DFT results

Na2Ca4ZrNbSi4O17F [P2_1]
functional: r2SCAN shifted to the HSE06 gap
RI (long-wavelength limit): 1.72
ε_inf: 2.94
index of refraction at 589 nm: 1.74
double refraction at long wavelengths: 0.018
refractive-index anisotropy at 589 nm: 0.020
Abbe number: 50

Hg2Mn3O8 [C2/m]
functional: r2SCAN+U shifted to the HSE06 gap
RI (long-wavelength limit): 2.50
ε_inf: 6.27
index of refraction at 589 nm: 2.68
double refraction at long wavelengths: 0.093
refractive-index anisotropy at 589 nm: 0.140
Abbe number: 10

Lu2(CN2)3 (lutetium carbodiimide) [R32]
functional: r2SCAN shifted to the HSE06 gap
RI (long-wavelength limit): 1.93
ε_inf: 3.74
index of refraction at 589 nm: 1.99
double refraction at long wavelengths: 0.587
refractive-index anisotropy at 589 nm: 0.650
Abbe number: 25

ThPuCl6 [R-3]
functional: r2SCAN+rVV10 shifted to the HSE06 gap
RI (long-wavelength limit): 2.15
ε_inf: 4.64
index of refraction at 589 nm: 1.99
double refraction at long wavelengths: 0.114
refractive-index anisotropy at 589 nm: 0.549
photon energy hν at the 1 per micron onset of direct absorption: 1.37 eV

InTiVF6 [C2/c]
functional: r2SCAN+U shifted to the HSE06 gap
RI (long-wavelength limit): 1.61
ε_inf: 2.60
index of refraction at 589 nm: 1.65
double refraction at long wavelengths: 0.028
refractive-index anisotropy at 589 nm: 0.046
Abbe number: 16

Bi2MnGaO6 [P1]
functional: r2SCAN+U shifted to the HSE06 gap
RI (long-wavelength limit): 2.34
ε_inf: 5.47
index of refraction at 589 nm: 2.45
double refraction at long wavelengths: 0.143
refractive-index anisotropy at 589 nm: 0.153
photon energy hν at the 1 per micron onset of direct absorption: 2.73 eV

Na6(PO4)2·H2O [C2/c]
functional: r2SCAN shifted to the HSE06 gap
RI (long-wavelength limit): 1.52
ε_inf: 2.31
index of refraction at 589 nm: 1.53
double refraction at long wavelengths: 0.020
refractive-index anisotropy at 589 nm: 0.020
Abbe number: 75
experiment: Na6(PO4)2(H2O)1 (phase not stated): refractive index 1.525 (at 589 nm, along c)

PbMoCl6 [C2/c]
functional: r2SCAN+U+rVV10 shifted to the HSE06 gap
RI (long-wavelength limit): 2.21
ε_inf: 4.88
index of refraction at 589 nm: 2.40
double refraction at long wavelengths: 0.174
refractive-index anisotropy at 589 nm: 0.429
photon energy hν at the 1 per micron onset of direct absorption: 1.61 eV

SrScO(BO3) [Pnma]
functional: r2SCAN shifted to the HSE06 gap
RI (long-wavelength limit): 1.77
ε_inf: 3.14
index of refraction at 589 nm: 1.79
double refraction at long wavelengths: 0.022
refractive-index anisotropy at 589 nm: 0.023
Abbe number: 51

GdAcO3 [Pnma]
functional: r2SCAN shifted to the HSE06 gap
RI (long-wavelength limit): 2.01
ε_inf: 4.04
index of refraction at 589 nm: 2.05
double refraction at long wavelengths: 0.036
refractive-index anisotropy at 589 nm: 0.039
Abbe number: 41

FrLa2CuS4 [Cmcm]
functional: r2SCAN+rVV10 shifted to the HSE06 gap
RI (long-wavelength limit): 2.36
ε_inf: 5.56
index of refraction at 589 nm: 2.52
double refraction at long wavelengths: 0.122
refractive-index anisotropy at 589 nm: 0.174
photon energy hν at the 1 per micron onset of direct absorption: 3.18 eV

As2TeSe2 [R3m]
functional: r2SCAN+rVV10 shifted to the HSE06 gap
RI (long-wavelength limit): 5.68
ε_inf: 32.2
index of refraction at 589 nm: 6.17
double refraction at long wavelengths: 0.746
refractive-index anisotropy at 589 nm: 1.410
photon energy hν at the 1 per micron onset of direct absorption: 0.96 eV

AgPuCl6 [R-3]
functional: r2SCAN+rVV10 shifted to the HSE06 gap
RI (long-wavelength limit): 2.61
ε_inf: 6.83
index of refraction at 589 nm: 2.16
double refraction at long wavelengths: 0.130
refractive-index anisotropy at 589 nm: 0.220
photon energy hν at the 1 per micron onset of direct absorption: 1.14 eV

NaTbSi2O6 [P21/c]
functional: r2SCAN shifted to the HSE06 gap
RI (long-wavelength limit): 1.62
ε_inf: 2.62
index of refraction at 589 nm: 1.63
double refraction at long wavelengths: 0.024
refractive-index anisotropy at 589 nm: 0.025
Abbe number: 66

K2B12F12·4H2O [P-1]
functional: r2SCAN shifted to the HSE06 gap
RI (long-wavelength limit): 1.54
ε_inf: 2.36
index of refraction at 589 nm: 1.55
double refraction at long wavelengths: 0.008
refractive-index anisotropy at 589 nm: 0.007
Abbe number: 56

Na6MnBr6Cl2 [Fm-3m]
functional: r2SCAN+U+rVV10 shifted to the HSE06 gap
RI (long-wavelength limit): 1.70
ε_inf: 2.90
index of refraction at 589 nm: 1.73
Abbe number: 36
photon energy hν at the 1 per micron onset of direct absorption: 5.53 eV
calculated blueshift of the absorption onset from the bandgap: 0.62 eV

Ag2Se [P4/nmm]
functional: r2SCAN+rVV10 shifted to the HSE06 gap
RI (long-wavelength limit): 2.99
ε_inf: 8.97
index of refraction at 589 nm: 3.92
double refraction at long wavelengths: 0.080
refractive-index anisotropy at 589 nm: 0.741
photon energy hν at the 1 per micron onset of direct absorption: 2.14 eV

Na3AlF7 [P-1]
functional: r2SCAN shifted to the HSE06 gap
RI (long-wavelength limit): 1.50
ε_inf: 2.25
index of refraction at 589 nm: 1.58
double refraction at long wavelengths: 0.435
refractive-index anisotropy at 589 nm: 0.613
photon energy hν at the 1 per micron onset of direct absorption: 3.46 eV

C4H2F2N2O3 [P2_12_12_1]
functional: r2SCAN+rVV10 shifted to the HSE06 gap
RI (long-wavelength limit): 1.64
ε_inf: 2.67
index of refraction at 589 nm: 1.66
double refraction at long wavelengths: 0.174
refractive-index anisotropy at 589 nm: 0.189
Abbe number: 37

Fr2MnV2O6Br2 [Cmm2]
functional: r2SCAN+U shifted to the HSE06 gap
RI (long-wavelength limit): 1.87
ε_inf: 3.48
index of refraction at 589 nm: 1.92
double refraction at long wavelengths: 0.075
refractive-index anisotropy at 589 nm: 0.091
Abbe number: 20

Na6AuF12 [P-1]
functional: r2SCAN shifted to the HSE06 gap
RI (long-wavelength limit): 1.65
ε_inf: 2.73
index of refraction at 589 nm: 1.88
double refraction at long wavelengths: 0.316
refractive-index anisotropy at 589 nm: 0.725
photon energy hν at the 1 per micron onset of direct absorption: 2.40 eV

C22H14BrN3 [Cc]
functional: r2SCAN+rVV10 shifted to the HSE06 gap
RI (long-wavelength limit): 1.91
ε_inf: 3.63
index of refraction at 589 nm: 2.01
double refraction at long wavelengths: 0.503
refractive-index anisotropy at 589 nm: 0.654
Abbe number: 8.6

gamma-phosphorus(V) nitride
functional: r2SCAN shifted to the HSE06 gap
RI (long-wavelength limit): 2.15
ε_inf: 4.63
index of refraction at 589 nm: 2.19
double refraction at long wavelengths: 0.118
refractive-index anisotropy at 589 nm: 0.120
Abbe number: 43

Sr2CrF8 [C2/m]
functional: r2SCAN+U shifted to the HSE06 gap
RI (long-wavelength limit): 1.53
ε_inf: 2.35
index of refraction at 589 nm: 1.55
double refraction at long wavelengths: 0.092
refractive-index anisotropy at 589 nm: 0.108
Abbe number: 33